Boltzmann equation in the hybrid HSE06 predicts that scheelite-type barium tungstate [I41/a, #88] (temperature: 300) has a direction-averaged lattice thermal conductivity κ_lat at 300 K from the HSE06 phonon BTE of 2.12 W/(m·K), a min. principal κ_L (300 K, BTE, HSE06) of 1.94 W/(m·K), an anisotropy factor κ_lat(max)/κ_lat(min) at T = 300 K from the BTE with the HSE06 hybrid functional of 1.14, an average phonon broadening relative to mode frequency at 300 K from the BTE with the HSE06 hybrid functional of 2.65 % and a relative coherence contribution to the lattice thermal conductivity at 300 K (BTE, HSE06) of 9.94 %. In the lab, BaWO4 (I41/a) shows a thermal conductivity of 3 W/(m K) (single crystal, 298 K). strained cells' levels (r²SCAN, without spin-orbit coupling) gives ZrSnTe4 [Cmc21, #36] a deformation potential E_def of the valence band of 1.1 eV. r²SCAN predicts that In2Ti5N3 [R-3m, #166] has a superconducting gap variation across the Fermi surface (r2SCAN, SOC-corrected where applicable) of 110 %, a London magnetic penetration depth of the defect-free crystal (r2SCAN plus any SOC correction) of 85 nm, a r2SCAN superconducting coherence length in the clean limit, including any spin-orbit correction of 81 nm, an electron–phonon coupling constant times mean square phonon energy (r2SCAN, including any spin–orbit correction) of 825 meV², an Allen-Dynes logarithmic average frequency ω_ln (r2SCAN, any SOC correction included) of 31.5 meV and a clean-limit depairing current density of 17.3 MA/cm². r²SCANh predicts that Ca3In2O6 [Pmc21, #26] has a static dielectric constant ε_0 of 15. r²SCAN predicts that Ti2HgN [P63/mmc] has a volume per atom of 14 Å3/atom. r²SCAN+U gives MnVO4 [Imma, #74] a frequency of the highest optical mode at q = 0 neglecting LO–TO splitting of 885 cm-1, a relative contribution of the strongest band to the total infrared intensity of 21 %, an I_IR of the most intense line of 1660 km/mol per formula unit and a total IR intensity per unit volume of 124.73 km/mol per Å³. r²SCAN+rVV10 gives AsSe2 [C2, #5] a mass density of 4.86 g/cc, an E_hull (compound itself excluded from the hull) of 15 meV per atom and a cohesion energy of 2.91 eV per atom. r²SCAN predicts that the (021) surface of Fe3Ni [Cmmm] has a surface energy γ of 2.6 J m-2. r²SCAN predicts that PdAuO2 [C2/m] has a net spin moment of 0.0 μB/atom. r²SCAN gives SrGe4O9 (10-10) [P321, #150] a surface energy γ of 1.1 J m-2. r²SCAN gives CdInCrS4 [Imma, #74] a net spin moment of 0.0 μB/atom. Boltzmann equation in PET-MAD, on a structure that the potential relaxed and DFT didn't gives Rb3Se2S [P-62m, #189] (temperature: 300) a Tr(κ_L)/3 at 300 K (BTE, ML interatomic potential) of 0.84 W/(m·K), a κ_ph at 300 K along the most thermally conductive direction, from the BTE using a machine learning potential (MLP) of 0.86 W/(m·K), a LTC in the most thermally resistive direction at 300 K from the phonon Boltzmann equation with MLIP force constants of 0.81 W/(m·K), a κ_ph anisotropy ratio (max/min, 300 K, MLFF + BTE) of 1.06, a directionally averaged lattice thermal conductivity κ_L of the isotopically pure crystal at 300 K from the phonon BTE with an ML potential of 0.87 W/(m·K) and a mode-averaged relative phonon linewidth ⟨Γ/ω⟩ (MLFF + BTE, 300 K) of 5.00 %. r²SCAN predicts that hcp magnesium (10-11) has an E_vac − E_F of 3.8 eV. Experiment gives Mg (hcp, P63/mmc) a work function of 3.66 eV. r²SCAN+U, with HSE06's ε∞ gives Na2CoGeO4 [Pc] a largest squared coupling factor of the longitudinal thickness mode of 12.8 %, a highest longitudinal piezoelectric g constant of 224.0 mV m/N, a maximum energy harvesting figure of merit e31,f²/ε of 18.1 GPa and a maximum thickness-shear mode (TSM) coupling k² of 23.3 %. r²SCAN+U predicts that CuVSbO6 [Pc, #7] has a largest local moment of 0.69 Bohr magnetons, a magnetic polarization J of 0.00 T and a min(E_non-FM) − E_FM of -8 meV per magnetic atom. DD-r²SCANH with spin-orbit coupling gives BiScSe3 [Pnma, #62] a calculated band gap E_g of 1.4 eV.